crystal  case  functional  electron work function [eV]
LaPdGaAl2  (100) slab, ~9 Å thick ({100} of the parent tetragonal lattice)  HSE06  3.87